DFT results

Q: What does GLLB-SC give for PbLi<sub>2</sub>GeS<sub>4</sub> (I-42m) (uniaxial strain ε = -2.4% along [001])?
A: The calculated band gap is 3.96 eV.
In the lab, unstrained PbLi2GeS4 (tetragonal, I-42m) shows a band gap of 2.41 eV.

Task: estimate the hybrid DFT (HSE06) result for AlCa<sub>3</sub>N (Pm-3m).
Answer: B<sub>0</sub> 53 GPa

Task: estimate the DFT-PBEsol result for SnW (P6/mmm).
Answer: density of states within about 0.2 eV of the Fermi energy 0.561 states/eV per atom, intraband plasma frequency ω<sub>p</sub> (isotropic average) 4.878 eV, Drude plasma frequency for light polarized in the basal plane 4.207 eV, intraband plasma frequency ω<sub>p</sub> (E ∥ c) 5.999 eV, ρ × λ (directional average) 12.30 10⁻¹⁶ Ω m² and product of resistivity and electron mean free path in the ab plane 15.35 10⁻¹⁶ Ω m²

Q: What does PET-OMAD-S (machine-learned potential) give for Al<sub>3</sub>P<sub>2</sub>As (C2/m)?
A: The B<sub>0</sub> is 70 GPa.

Task: estimate the r2SCAN+D3(BJ)-ATM result for Pt<sub>5</sub>CdP (P4/mmm).
Answer: density of states within about 0.2 eV of the Fermi energy 0.394 states/eV per atom

Q: What does MS-B86bl give for TaNaN<sub>2</sub> (I-42d)?
A: The orientationally averaged effective hole mass (harmonic average) is 1.331 m0.

Task: estimate the DFT (r2SCAN) result for GeSi<sub>3</sub> (P-6m2).
Answer: a 3.866 Å, c-axis lattice parameter 12.78 Å, crystal density 3.150 g/cm3, average nearest-neighbour interatomic distance 2.367 Å, minimum first-shell coordination distance d<sub>min</sub> of Si 2.360 Å and longest center-to-vertex distance in the Si coordination polyhedron 2.413 Å

Q: What does PET-OMat-S (machine-learned potential) give for Zn<sub>4</sub>ScSr (Pmmm)?
A: The average volume per atom is 20.7 Å^3/atom.

Task: estimate the PBEsol+D3 result for Ca2AgCuP2 (P-6m2).
Answer: formation energy -0.84 eV atom⁻¹

Q: What does MS2 give for CaMgPd2Ge2 (P-3m1)?
A: The formation energy is -0.67 eV atom⁻¹.

Q: What does r2SCAN+rVV10 give for MgCa<sub>3</sub>PSbI<sub>2</sub> (Pm)?
A: The CBM effective mass is 0.42 m0.

Q: What does DFT (r2SCAN) give for Cs<sub>3</sub>F<sub>2</sub>Br (P-3m1)?
A: The formation energy is -2.58 eV atom⁻¹.

Task: estimate the hybrid DFT (HSE06) result for B5N2P2As (R3m).
Answer: CBM effective mass 0.40 m0

Q: What does HISS give for IrRuHfSi<sub>2</sub> (I-4m2)?
A: The density of states within about 0.2 eV of the Fermi energy is 0.285 states/eV per atom, the G<sub>H</sub> is 120.2 GPa, the Young's modulus (Voigt–Reuss–Hill average) is 308.4 GPa, the C11 is 389.9 GPa, the C12 is 166.9 GPa and the C13 is 149.9 GPa.

Task: estimate the PET-OMAD-S (machine-learned potential) result for Zn<sub>4</sub>Cd<sub>2</sub>SeTe<sub>5</sub> (P3m1).
Answer: formation energy -0.40 eV atom⁻¹

Task: estimate the PET-OMAD-S (machine-learned potential) result for CSi<sub>2</sub>Ge<sub>3</sub> (Imm2).
Answer: frequency of the lowest Γ-point optical mode (negative values denote imaginary frequencies) 98.23 cm^-1